At the HSE level, BiCr₂GeO₈ [Cmmm] shows a maximum magnitude of the atomic-sphere moment μ(Cr) of 2.17 μB and a maximum magnitude of the atomic-sphere moment μ(O) of 0.14 μB. According to HSE, CaNiF₄ [C2/c] has a maximum magnitude of the atomic-sphere moment μ(Ni) of 1.75 μB. According to HSE, YSc₂HfS₆ [R3] has a maximum magnitude of the atomic-sphere moment μ(Sc) of 0.18 μB and a maximum magnitude of the atomic-sphere moment μ(Hf) of 0.16 μB. At the HSE level, Fe₂B₂O₅ [P1] shows a maximum magnitude of the atomic-sphere moment μ(Fe) of 3.45 μB. According to HSE, K4UNb3O12 [Im-3m] has a maximum magnitude of the atomic-sphere moment μ(U) of 0.87 μB. At the HSE level, Cs₂WBrF₆ [C2/m] shows a maximum magnitude of the atomic-sphere moment μ(W) of 0.44 μB. At the HSE level, Na2YIrO6 [P21/c] shows a maximum magnitude of the atomic-sphere moment μ(Ir) of 0.78 μB and a maximum magnitude of the atomic-sphere moment μ(O) of 0.23 μB. At the HSE level, Ba2Ti2O5 [P4/mmm] shows a maximum magnitude of the atomic-sphere moment μ(Ti) of 0.34 μB. According to HSE, VO₂ [P1] has a maximum magnitude of the atomic-sphere moment μ(V) of 0.85 μB. According to HSE, CaTi₄O₈ [P-1] has a maximum magnitude of the atomic-sphere moment μ(Ti) of 0.66 μB. According to HSE, Ca₃Fe₂O₇ [Cmc2₁] has a maximum magnitude of the atomic-sphere moment μ(Fe) of 3.49 μB. According to HSE, MoSb4O12 [I4/mmm] has a maximum magnitude of the atomic-sphere moment μ(Mo) of 1.31 μB. According to HSE, Ba₃SbO₆ [R-3] has a maximum magnitude of the atomic-sphere moment μ(O) of 0.16 μB. At the HSE level, Li₂HgNiF₆ [P2₁/c] shows a maximum magnitude of the atomic-sphere moment μ(Ni) of 1.75 μB. According to HSE, AgB₂S₄O₁₆ [P-1] has a maximum magnitude of the atomic-sphere moment μ(Ag) of 0.60 μB. According to HSE, Mn₁₁Ta₄O₂₁ [P-3c1] has a maximum magnitude of the atomic-sphere moment μ(Mn) of 4.22 μB.